* SrW2S6 in C2/m: DFT-PBEsol optical absorption threshold at 10 per micron 0.965 eV, reflectance R at λ = 589 nm 32.82 %, n at 589 nm 3.025, optical extinction coefficient at a wavelength of 589 nm 1.345, n at 193 nm 1.739, optical extinction coefficient at a wavelength of 193 nm 1.792
* N8 Si5 Sn1 in No. 6, +2.25% [010]/[001] shear strain: DFT-PBEsol optical absorption threshold at 10 per micron 4.254 eV, reflectance R at λ = 589 nm 14.96 %, n at 589 nm 2.262, optical extinction coefficient at a wavelength of 589 nm 0.000, n at 193 nm 2.760, optical extinction coefficient at a wavelength of 193 nm 0.763
* Cl3 Np1 in No. 176, +1.5% axial strain in the [0001] direction: DFT-r2SCAN optical absorption threshold at 10 per micron 3.951 eV, reflectance R at λ = 589 nm 12.13 %, n at 589 nm 2.068, optical extinction coefficient at a wavelength of 589 nm 0.021, n at 193 nm 2.525, optical extinction coefficient at a wavelength of 193 nm 0.445
* coesite (SiO2) in C2/c: DD-RSH-CAM optical absorption threshold at 10 per micron 12.00 eV, reflectance R at λ = 589 nm 3.667 %, n at 589 nm 1.474, optical extinction coefficient at a wavelength of 589 nm 0.000, n at 193 nm 1.527, optical extinction coefficient at a wavelength of 193 nm 0.000; vs lab value: refractive index = 1.6 (coesite, at 589 nm)
* Ge2 Lu2 O5 in No. 164: r²SCAN+rVV10 optical absorption threshold at 10 per micron 2.483 eV, reflectance R at λ = 589 nm 22.34 %, n at 589 nm 2.737, optical extinction coefficient at a wavelength of 589 nm 0.364, n at 193 nm 1.970, optical extinction coefficient at a wavelength of 193 nm 1.189
* Mg2 Se1 Te3 Zn2 in No. 115: DFT-r2SCAN optical absorption threshold at 10 per micron 2.982 eV, reflectance R at λ = 589 nm 21.79 %, n at 589 nm 2.751, optical extinction coefficient at a wavelength of 589 nm 0.001, n at 193 nm 1.873, optical extinction coefficient at a wavelength of 193 nm 2.271
* AgAlO2 in Pna21: DFT-PBEsol optical absorption threshold at 10 per micron 3.486 eV, reflectance R at λ = 589 nm 13.40 %, n at 589 nm 2.135, optical extinction coefficient at a wavelength of 589 nm 0.182, n at 193 nm 2.026, optical extinction coefficient at a wavelength of 193 nm 0.886
* SbNbO4 in C2/c: DFT-HSE06 optical absorption threshold at 10 per micron 3.366 eV, reflectance R at λ = 589 nm 19.16 %, n at 589 nm 2.557, optical extinction coefficient at a wavelength of 589 nm 0.000, n at 193 nm 2.425, optical extinction coefficient at a wavelength of 193 nm 1.332; vs lab value: SbNbO4 (stibiocolumbite, Pna21): refractive index = 2.3977 (single crystal, at 589 nm, least principal value)
* tetragonal perovskite BaTiO₃: DFT-PBEsol optical absorption threshold at 10 per micron 2.723 eV, reflectance R at λ = 589 nm 23.43 %, n at 589 nm 2.877, optical extinction coefficient at a wavelength of 589 nm 0.019, n at 193 nm 2.185, optical extinction coefficient at a wavelength of 193 nm 0.730; vs lab value: refractive index = 2.4 (perovskite)
* Hf3 S2 Se1 Te3 in No. 146: r²SCAN+D3(BJ) (remark: doubtful) optical absorption threshold at 10 per micron 1.317 eV
* β-SnS in Cmcm, +0.8% uniaxial strain along [010]: r²SCAN+rVV10 optical absorption threshold at 10 per micron 1.476 eV, reflectance R at λ = 589 nm 48.76 %, n at 589 nm 5.072, optical extinction coefficient at a wavelength of 589 nm 1.649, n at 193 nm 1.265, optical extinction coefficient at a wavelength of 193 nm 2.106; vs lab value: unstrained SnS (orthorhombic): refractive index = 3.6 (single crystal, infrared, extrapolated to zero wavelength, excluding lattice and free-carrier parts, infrared reflection)
* Ge2 Hg1 Mg1 P4 in No. 82, +1.2% axial strain in the [001] direction: DFT-HSE06 optical absorption threshold at 10 per micron 2.665 eV, reflectance R at λ = 589 nm 31.83 %, n at 589 nm 3.583, optical extinction coefficient at a wavelength of 589 nm 0.149, n at 193 nm 1.973, optical extinction coefficient at a wavelength of 193 nm 2.553